Simulation summary

r2SCAN+rVV10 run on Pbcn GeO₂ (001) slab model (α-PbO₂ prototype, 8 cation layers, no substrate), Miller indices referred to a 4.3 × 5.3 × 4.8 Å cell, clean surface (remark: this method missed its lab check) finished: relative change in interlayer spacing from the bulk value for cation layers 1 and 2 (layer 1 at the surface, mean of the two faces) = 0.6 %, relative change in interlayer spacing from the bulk value for cation layers 2 and 3 (layer 1 at the surface, mean of the two faces) = 0.5 %, relative change in interlayer spacing from the bulk value for cation layers 3 and 4 (layer 1 at the surface, mean of the two faces) = 0.0 %
r2SCAN+rVV10 run on a free-standing (112) film of 8 cation layers cut from tetragonal (P42/nmc) Hf0.5Zr0.5O2, indexed on a 3.6 × 3.6 × 5.2 Å cell, Hf and Zr in alternate planes, with 1 × (O replaced by NH) on each face per 37 Å² cell (remark: not checked against measurements; it may have no barrier to the lower form; only metastable) finished: relative change in interlayer spacing from the bulk value for cation layers 1 and 2 (layer 1 at the surface, mean of the two faces) = -15.7 %, relative change in interlayer spacing from the bulk value for cation layers 2 and 3 (layer 1 at the surface, mean of the two faces) = 5.4 %, relative change in interlayer spacing from the bulk value for cation layers 3 and 4 (layer 1 at the surface, mean of the two faces) = 0.6 %, relative change in interlayer spacing from the bulk value for cation layers 4 and 5 (layer 1 at the surface, mean of the two faces) = -0.2 %
r2SCAN+rVV10 run on a free-standing (211) film of 5 cation layers cut from antipolar orthorhombic (Pbca) ZrO2, indexed on a 10.1 × 5.3 × 5.1 Å cell, with 4 × (O replaced by 2 F) on each face per 91 Å² cell (remark: not checked against measurements) finished: relative change in interlayer spacing from the bulk value for cation layers 1 and 2 (layer 1 at the surface, mean of the two faces) = 0.0 %, relative change in interlayer spacing from the bulk value for cation layers 2 and 3 (layer 1 at the surface, mean of the two faces) = 0.0 %
r2SCAN+rVV10 run on unsupported (100) nanosheet of 6 cation layers taken from the θ polymorph of Al₂O₃ (C2/m), 1 × (3 O → 2 N) per face per 33 Å² cell, 2×1 surface cell, indices w.r.t. the 11.8 × 2.9 × 5.6 Å cell (remark: not checked against measurements) finished: relative change in interlayer spacing from the bulk value for cation layers 1 and 2 (layer 1 at the surface, mean of the two faces) = 8.6 %, relative change in interlayer spacing from the bulk value for cation layers 2 and 3 (layer 1 at the surface, mean of the two faces) = 0.3 %, relative change in interlayer spacing from the bulk value for cation layers 3 and 4 (layer 1 at the surface, mean of the two faces) = 0.1 %
r2SCAN+rVV10 run on a free-standing (100) film of 6 cation layers cut from body-centred tetragonal (P42/mnm) AlN, indexed on a 5.3 × 5.3 × 3.1 Å cell, 2×1 cell, with 2 H2O taken up on each face per 33 Å² cell (remark: not checked against measurements) finished: relative change in interlayer spacing from the bulk value for cation layers 1 and 2 (layer 1 at the surface, mean of the two faces) = 1.2 %, relative change in interlayer spacing from the bulk value for cation layers 2 and 3 (layer 1 at the surface, mean of the two faces) = 0.1 %, relative change in interlayer spacing from the bulk value for cation layers 3 and 4 (layer 1 at the surface, mean of the two faces) = 0.1 %